Simulation summary

Compound; System; Theory; Remark; Result
Al(CH3)2Cl2 adsorbed on the Al/Ni-terminated NiAl(110) surface; -; rev-vdW-DF2; -; "shortest Cl-Al distance (adsorbate Cl, surface Al) 2.42 Å; adsorbate Al–C bond length 1.95 Å; adsorbate Al–Cl bond length 2.32 Å"
HfCl4 adsorbed on the clean α-Al2O3(0001) surface; coverage 0.73 per nm², intact; r²SCAN+rVV10; at best metastable, as a reacted form is lower in r2SCAN+rVV10; "shortest adsorbate–surface Cl–Al distance 2.25 Å; shortest adsorbate–surface Hf–O distance 2.07 Å; largest change in Hf-Cl bond length on adsorption 0.322 Å"